Calculated properties

With Boltzmann equation in the hybrid HSE06, we obtain for Sc7In3N2 (space group I4/mmm) (temperature: 300) a mean relative phonon linewidth at room temperature (HSE06) of 0.7 % and a coherence fraction κC/κL at room temperature (HSE06, BTE) of 1.59 %.

With Boltzmann equation in the hybrid HSE06, we obtain for Ti2VO4 (space group C2/m) (temperature: 300) a mean relative phonon linewidth at room temperature (HSE06) of 1.0 % and a coherence fraction κC/κL at room temperature (HSE06, BTE) of 1.42 %.

With Boltzmann equation in the hybrid HSE06, we obtain for Na3Cu2FeO6 (space group C2/m) (temperature: 300) a mean relative phonon linewidth at room temperature (HSE06) of 1.5 % and a coherence fraction κC/κL at room temperature (HSE06, BTE) of 4.62 %.

Calculations on double perovskite Ba2MnMoO6 with Boltzmann equation in the hybrid HSE06 yield a mean relative phonon linewidth at room temperature (HSE06) of 3.2 %.